DFT results

| compound | space group | case | method | remark | highest optical phonon frequency at Γ [cm⁻¹] |
|---|---|---|---|---|---|
| AlBP2 | P-4m2 | at 4 GPa | r2SCAN meta-GGA | without LO-TO splitting | 693 |
| orthorhombic Sr2Cu2In | #71 | - | DFT (PBEsol) | without LO-TO splitting | 140 |
| rhombohedral Cd2Zn3Se3Te2 | #160 | (11-20) plane strained biaxially by -1% | r2SCAN meta-GGA | without LO-TO splitting | 234 |
| trigonal Hf3NbBi2P2 | #156 | - | PET-OMAD-S (machine-learned potential) | without LO-TO splitting | 406 |
| tetragonal Mg2HgZn2Te5 | #119 | P = 1.5 GPa | r2SCAN meta-GGA | without LO-TO splitting | 306 |
| L12 TiRh3 | - | ε_[111] = -1.5%, uniaxial | r2SCAN meta-GGA | without LO-TO splitting | 233 |
| orthorhombic HfPd2 | #71 | at the lattice parameters of TaPd2 | PET-OMAD-S (machine-learned potential) | without LO-TO splitting | 202 |
| tetragonal Hf4Nb3 | #139 | - | HSE06 hybrid DFT | without LO-TO splitting | 177 |
| Mg2BeHg3Se3Te3 | Cm | - | r2SCAN meta-GGA | without LO-TO splitting | 365 |
| rhombohedral InGa3BSb5 | #160 | - | r2SCAN meta-GGA | without LO-TO splitting | 529 |
| monoclinic CuPtAg4 | #12 | - | DFT (PBEsol) | without LO-TO splitting | 204 |
| cubic HfPtRhIn | #216 | - | SevenNet-0 (machine-learned potential) | without LO-TO splitting | 139 |
| Zr4Si2CN | P-3m1 | -2.25% biaxial strain in the (0001) plane, other dimensions held | r2SCAN meta-GGA | without LO-TO splitting | 590 |
| orthorhombic MgHgZnTe3 | #25 | - | r2SCAN meta-GGA | without LO-TO splitting | 291 |
| hexagonal LaPtSn | #187 | (11-20) plane strained biaxially by -2.4% | DFT (PBEsol) | without LO-TO splitting | 180 |
| NiAs-type IrSn | #194 | - | DFT (PBEsol) | without LO-TO splitting | 176 |
| orthorhombic Nb5Pd | #65 | - | PET-OMat-S (machine-learned potential) | without LO-TO splitting | 224 |
| tetragonal Zn4GeSe5 | #79 | - | HSE06 hybrid DFT | without LO-TO splitting | 197 |
| orthorhombic AuBiOTe | #67 | P = 4.5 GPa | HSE06 hybrid DFT | without LO-TO splitting | 395 |
| orthorhombic PtZn2Al | #59 | - | DFT (PBEsol) | without LO-TO splitting | 282 |
| orthorhombic Ca3Ag2Cu | #65 | - | PET-MAD-S 1.6 (machine-learned potential) | without LO-TO splitting | 184 |
| tetragonal NbRh | #123 | (100) plane strained biaxially by +0.8% | BEEF-vdW | without LO-TO splitting | 208 |
| cubic CaAl2La | #225 | - | DFT (PBEsol) | without LO-TO splitting | 226 |
| hexagonal HfZrSnC | #187 | - | DFT (PBEsol) | without LO-TO splitting | 586 |